{"compound": "BaCdSbF", "space_group": "P4/nmm, tetragonal", "method": "DFT (PBEsol)", "formation energy from the elements [eV atom⁻¹]": -1.83}
{"compound": "Au2GaSb2", "space_group": "Cmc2_1, orthorhombic", "method": "SevenNet-l3i5 (machine-learned potential)", "formation energy from the elements [eV atom⁻¹]": -0.08}
{"compound": "Pt5Zn", "space_group": "P4/mmm, tetragonal", "method": "PET-OMAD-S (machine-learned potential)", "formation energy from the elements [eV atom⁻¹]": -0.18}
{"compound": "V2TiSe4Te2", "space_group": "P-6m2, hexagonal", "method": "mBEEF", "remark": "doubtful: it includes the strain energy of another functional's geometry", "formation energy from the elements [eV atom⁻¹]": -0.64}
{"compound": "MnPt4Zn3", "space_group": "Pmmm", "method": "DFT (PBEsol)", "formation energy from the elements [eV atom⁻¹]": -0.50}
{"compound": "Zr3PtNiCuAl3", "space_group": "P-6, hexagonal", "method": "MACE-MPA-0 (machine-learned potential)", "formation energy from the elements [eV atom⁻¹]": -0.73}
{"compound": "MgZrIrRh", "space_group": "P-42m, tetragonal", "method": "HSE06 hybrid DFT", "formation energy from the elements [eV atom⁻¹]": -0.94}
{"compound": "Li2HgSiSe4", "space_group": "Aem2, orthorhombic", "method": "SCAN+rVV10", "remark": "doubtful: it includes the strain energy of another functional's geometry", "formation energy from the elements [eV atom⁻¹]": -0.80}